Computed values

Within r2SCAN, Zn2PdMg3Y3 in No. 189 is found to have a shear modulus of 26.8 GPa, a Young's modulus of 70.3 GPa, a Poisson ratio of 0.31, a density of 4.74 g/cm³, a hydrostatic bulk modulus of 63.1 GPa and a universal anisotropy index of 1.7.